A (110) slab of HfPdAl (F-43m, cubic) (4.3 Å slab) was studied in PBEsol, where its surface energy γ equals 1.76 J/m².
A (110) slab of zinc-blende InP (F-43m, cubic) (16.8 Å slab) was studied in optB86b-vdW, where its ionisation energy equals 5.30 eV. Measurements on the (110) surface of InP (F-43m) find an ionisation energy of 5.68 eV (single crystal, (110) face, photoelectric threshold).
Within HSE06@PBE, a (100) slab of In2TeS (Pmn21, orthorhombic) (8.4 Å slab) is found to have an E_vac − E_CBM of 4.28 eV.
A (110) slab of NiCuAl2 (P4/mmm, tetragonal) (6.2 Å slab) was studied in LDA, where its surface energy γ equals 1.61 J/m².